Computed values

At the PBEsol on HSE06 geometries level, the Hᵢ–C_N complex in wurtzite aluminium nitride (P6₃mc) (Q = -1, S = 1/2, point group ~Cs) (remark: this charge is never the stable one) shows a sum of Al atomic spin populations of 0.20 electrons, a sum of C atomic spin populations of 0.22 electrons, a sum of H atomic spin populations of 0.37 electrons and a sum of N atomic spin populations of 0.20 electrons.

At the HSE06 hybrid DFT level, the Oᵢ–Oᵢ complex in alpha-aluminium oxide (R3̄c) (defect charge -1, electron spin 1/2, point symmetry ~C1) (remark: this charge is never the stable one) shows a sum of Al atomic spin populations of -0.02 electrons and a sum of O atomic spin populations of 1.02 electrons.

According to HSE06 hybrid DFT, Alᵢ in diamond cubic elemental silicon (Fd3̄m) (+2 charge state, S = 1/2, nearly tetrahedral (Td) symmetry) has a sum of Al atomic spin populations of 0.22 electrons and a sum of Si atomic spin populations of 0.77 electrons.

According to HSE06 hybrid DFT, Al on Si's site next to Al on Si's site in α-quartz SiO2 (P3221) (charge -1, spin 1/2, about C1 symmetry) has a sum of Al atomic spin populations of -0.01 electrons, a sum of O atomic spin populations of 1.01 electrons and a sum of Si atomic spin populations of 0.00 electrons.